Calculations on N substituting for O (N_{O}) in triclinic CaSi₂O₅ (2i site at (0.48, 0.28, 0.12)) with HSE06 yield a transition level ε(0/-1) measured from the VBM of 1.91 eV and a transition level ε(0/-1) measured down from the CBM of 5.03 eV.

Calculations on Ni on Al's site in Al4B6O15 (space group R3) (site 3a at 0 0 0) with HSE06 yield a transition level ε(+1/0) measured from the VBM of 0.76 eV, a transition level ε(+1/0) measured down from the CBM of 7.00 eV, a transition level ε(0/-1) measured from the VBM of 1.93 eV, a transition level ε(0/-1) measured down from the CBM of 5.84 eV, a transition level ε(-1/-2) measured from the VBM of 7.27 eV and a transition level ε(-1/-2) measured down from the CBM of 0.49 eV.

Calculations on W substituting for Nb (W_{Nb}) in ordered LiTa₀.₁₂₅Nb₀.₈₇₅O₃ (space group R3) (site multiplicity 9, Wyckoff letter b, coordinates 0.17, 0.83, 0.11) with HSE06 yield a transition level ε(+1/0) measured from the VBM of 4.18 eV and a transition level ε(+1/0) measured down from the CBM of 0.95 eV.

Calculations on a Na substitutional (Na_{C}) in cubic diamond (carbon) with DD-RSH-CAM yield a transition level ε(+1/0) measured from the VBM of 1.94 eV, a transition level ε(+1/0) measured down from the CBM of 3.64 eV, a transition level ε(0/-1) measured from the VBM of 3.62 eV, a transition level ε(0/-1) measured down from the CBM of 1.96 eV, a transition level ε(-1/-2) measured from the VBM of 4.37 eV and a transition level ε(-1/-2) measured down from the CBM of 1.21 eV.

With HSE06, we obtain for a native Ca interstitial (Caᵢ) in Ca₃SiO (space group Imma) (remark: further charges may be stable) a transition level ε(+2/+1) measured from the VBM of 0.58 eV, a transition level ε(+2/+1) measured down from the CBM of 0.01 eV, a transition level ε(+1/0) measured from the VBM of 0.59 eV and a transition level ε(+1/0) measured down from the CBM of 0.00 eV.

Calculations on a W vacancy defect (Vac_{W}) in Sn₅W₈O₂₂ (space group P6₃/m) (12i site at (0.06, 0.22, 0.56)) with r2SCAN with HSE06 band edges (remark: further charges may be stable) yield a transition level ε(+4/+2) measured from the VBM of 0.32 eV, a transition level ε(+4/+2) measured down from the CBM of 2.04 eV, a transition level ε(+2/0) measured from the VBM of 0.75 eV, a transition level ε(+2/0) measured down from the CBM of 1.60 eV, a transition level ε(0/-1) measured from the VBM of 1.23 eV and a transition level ε(0/-1) measured down from the CBM of 1.13 eV.

Calculations on a Hf vacancy defect (Vac_{Hf}) in K₂HfH₆ (space group P-62m) with HSE06 yield a transition level ε(+4/+2) measured from the VBM of 0.15 eV, a transition level ε(+4/+2) measured down from the CBM of 4.73 eV, a transition level ε(+2/0) measured from the VBM of 2.31 eV, a transition level ε(+2/0) measured down from the CBM of 2.57 eV, a transition level ε(0/-2) measured from the VBM of 3.86 eV and a transition level ε(0/-2) measured down from the CBM of 1.02 eV.

With HSE06, we obtain for N substituting for O (N_{O}) in Ge(TeO₃)₂ (space group P2₁/c) (Wyck. 4e, frac. coords [0.29, 0.15, 0.99]) a transition level ε(+3/+2) measured from the VBM of 1.31 eV, a transition level ε(+3/+2) measured down from the CBM of 4.07 eV, a transition level ε(0/-1) measured from the VBM of 2.07 eV and a transition level ε(0/-1) measured down from the CBM of 3.30 eV.

Calculations on C substituting for O (C_{O}) in α-magnesium sulfate (8f (0, 0.25, 0.06)) with HSE06 yield a transition level ε(-1/-2) measured from the VBM of 5.28 eV and a transition level ε(-1/-2) measured down from the CBM of 2.50 eV.

Calculations on a native Rb interstitial (Rbᵢ) in rubidium tungstate (space group C2/m) with DD-RSH-CAM (remark: further charges may be stable) yield a transition level ε(+1/0) measured from the VBM of 7.37 eV and a transition level ε(+1/0) measured down from the CBM of 1.37 eV.

Calculations on Ga on the Ca site (Ga_{Ca}) in CaGa₄O₇ (space group C2/c) with DD-RSH-CAM (remark: further charges may be stable) yield a transition level ε(+1/0) measured from the VBM of 5.68 eV, a transition level ε(+1/0) measured down from the CBM of 0.84 eV, a transition level ε(0/-1) measured from the VBM of 5.81 eV and a transition level ε(0/-1) measured down from the CBM of 0.71 eV.

With r2SCAN with HSE06 band edges, we obtain for Mg on Al's site in CaAl2SiO6 (space group Cc) (site 4a at 0.01 0.41 0.52) a transition level ε(0/-1) measured from the VBM of 1.26 eV and a transition level ε(0/-1) measured down from the CBM of 5.39 eV.

With HSE06, we obtain for a H interstitial (Hᵢ) in stannite CuZn₂GaSe₄ a transition level ε(+1/-1) measured from the VBM of 1.31 eV and a transition level ε(+1/-1) measured down from the CBM of 0.49 eV.

With HSE06, we obtain for a H interstitial (Hᵢ) in α-NaFeO2-type SrHfN₂ a transition level ε(+1/0) measured from the VBM of 1.19 eV and a transition level ε(+1/0) measured down from the CBM of 0.00 eV.

Calculations on C substituting for P (C_{P}) in Sr₂ZnP₂ (space group Cmc2₁) (Wyck. 4a, frac. coords. 0 0.17 0.72) with HSE06 yield a transition level ε(0/-1) measured from the VBM of 0.39 eV and a transition level ε(0/-1) measured down from the CBM of 1.15 eV.

Calculations on a S vacancy defect (Vac_{S}) in Er₂HfS₅ (space group Pnma) (on the 8d position, fractional coordinates 0.1, 0.04, 0.66) with r2SCAN with HSE06 band edges (remark: further charges may be stable; 4f levels left out) yield a transition level ε(+2/+1) measured from the VBM of 1.70 eV and a transition level ε(+2/+1) measured down from the CBM of 0.38 eV.

Calculations on a Sb vacancy defect (Vac_{Sb}) in ScTiSbO₆ (space group P-31c) with HSE06 yield a transition level ε(-2/-3) measured from the VBM of 2.16 eV, a transition level ε(-2/-3) measured down from the CBM of 2.27 eV, a transition level ε(-3/-5) measured from the VBM of 2.37 eV and a transition level ε(-3/-5) measured down from the CBM of 2.07 eV.

With r2SCAN+rVV10 with HSE06 band edges, we obtain for N substituting for S (N_{S}) in orpiment (arsenic trisulfide) (space group P2₁/c) (Wyck. 4e, frac. coords [0.39, 0.62, 0.9]) a transition level ε(0/-1) measured from the VBM of 0.80 eV and a transition level ε(0/-1) measured down from the CBM of 1.92 eV.

With r2SCAN with HSE06 band edges, we obtain for Si on the P site (Si_{P}) in chalcopyrite magnesium silicon phosphide a transition level ε(+1/0) measured from the VBM of 0.51 eV, a transition level ε(+1/0) measured down from the CBM of 1.49 eV, a transition level ε(0/-1) measured from the VBM of 1.24 eV and a transition level ε(0/-1) measured down from the CBM of 0.76 eV.

With HSE06, we obtain for a La–La defect pair (La_{Hf}–La_{Hf}) in polar orthorhombic hafnium oxide (space group Pca2₁) (remark: the host may rearrange around La_Hf–La_Hf(+2); the host may rearrange around La_Hf–La_Hf(+1)) a transition level ε(+2/+1) measured from the VBM of 0.47 eV and a transition level ε(+2/+1) measured down from the CBM of 5.61 eV.

With r²SCAN, we obtain for a Ge–H defect pair (Ge_{Ga}–Hᵢ) in gallium nitride a transition level ε(+2/0) measured from the VBM of 1.64 eV.

With r2SCAN with HSE06 band edges, we obtain for Zr substituting for Sc (Zr_{Sc}) in ordered Sc₂Se₀.₅S₂.₅ (space group C2/m) (4i site at (0.18, 0, 0.12)) (remark: Its formation energy is below zero at every Fermi level, so either the crystal takes up this defect in bulk, or a competing phase that would limit it isn't listed) a transition level ε(+1/0) measured from the VBM of 0.97 eV and a transition level ε(+1/0) measured down from the CBM of 0.02 eV.

Calculations on Li substituting for Cd (Li_{Cd}) in ordered Cd₀.₂Zn₀.₈Te₀.₈S₀.₂ (space group Imm2) with r2SCAN+rVV10 with HSE06 band edges yield a transition level ε(0/-1) measured from the VBM of 0.05 eV and a transition level ε(0/-1) measured down from the CBM of 1.97 eV.

With r2SCAN with HSE06 band edges, we obtain for Se substituting for Sb (Se_{Sb}) in Ti₂FePtSb₂ (space group I-42d) (remark: further charges may be stable) a transition level ε(+1/0) measured from the VBM of 1.51 eV and a transition level ε(+1/0) measured down from the CBM of 0.08 eV.

With HSE06, we obtain for Bi on S's site in BiCu3S3 (space group P212121) (site 4a at 0.12 0.55 0.75) a transition level ε(+1/0) measured from the VBM of 0.28 eV, a transition level ε(+1/0) measured down from the CBM of 1.43 eV, a transition level ε(0/-1) measured from the VBM of 0.66 eV and a transition level ε(0/-1) measured down from the CBM of 1.04 eV.

With r2SCAN with HSE06 band edges, we obtain for In vacancy in Bi3InMo2O12 (space group C2/c) (remark: further charges may be stable) a transition level ε(+2/+1) measured from the VBM of 0.75 eV, a transition level ε(+2/+1) measured down from the CBM of 3.21 eV, a transition level ε(+1/-3) measured from the VBM of 1.58 eV and a transition level ε(+1/-3) measured down from the CBM of 2.38 eV.

With r²SCAN, we obtain for a Cl–S defect pair (Cl_{O}–S_{O}) in β-gallium oxide a transition level ε(+3/+1) measured from the VBM of 0.42 eV.

Calculations on Ge substituting for P (Ge_{P}) in LaAs₂P₃ (space group P2₁/m) (4f site at (0.38, 0.59, 0.02)) with r2SCAN with HSE06 band edges yield a transition level ε(0/-1) measured from the VBM of 0.02 eV and a transition level ε(0/-1) measured down from the CBM of 0.07 eV.

With DD-RSH-CAM, we obtain for interstitial H in In8As7P (space group F-43m) a transition level ε(+1/0) measured from the VBM of 0.58 eV and a transition level ε(+1/0) measured down from the CBM of 0.00 eV.

Calculations on a native Sn interstitial (Snᵢ) in pyrite-type tin dioxide (space group Pa-3) with HSE06 yield a transition level ε(+2/+1) measured from the VBM of 2.54 eV, a transition level ε(+2/+1) measured down from the CBM of 0.02 eV, a transition level ε(+1/0) measured from the VBM of 2.57 eV and a transition level ε(+1/0) measured down from the CBM of 0.00 eV.

Calculations on O on As's site in CaAl2Si2-type BaMg2As2 (space group P-3m1) with HSE06 yield a transition level ε(+1/0) measured from the VBM of 1.49 eV and a transition level ε(+1/0) measured down from the CBM of 0.18 eV.

With HSE06, we obtain for a N vacancy defect (Vac_{N}) in wurtzite-derived beryllium silicon nitride (Wyck. 4a, frac. coords. 0.08 0.62 0.37) a transition level ε(+3/+1) measured from the VBM of 0.96 eV, a transition level ε(+3/+1) measured down from the CBM of 5.54 eV, a transition level ε(+1/0) measured from the VBM of 4.50 eV, a transition level ε(+1/0) measured down from the CBM of 2.00 eV, a transition level ε(0/-1) measured from the VBM of 4.89 eV and a transition level ε(0/-1) measured down from the CBM of 1.61 eV.